DFT results

Calculations on a NdCd(100) (Pm-3m)/SnF₃(100) (Fm-3m) stack with r²SCAN+rVV10 with HSE06 band edges (remark: this method failed a lab check: a barrier's change between two metals on one substrate; 4f levels left out) yield a Schottky barrier to the conduction band of 0.0984 eV and a Schottky barrier to the valence band of 3.87 eV.